At the r²SCAN level, N at the interface of a Σ13 (431)[-111] symmetric tilt bicrystal of fcc Cu (interstitial solute, N/A = 1.02 nm⁻²) (remark: the solute changed the boundary's structure) shows a shortest N-Cu contact of 2.02 Å, a QTAIM (Bader) atomic charge of the N solute of -1.23 e and an additional expansion perpendicular to the boundary plane vs. the clean boundary of 0.04 Å.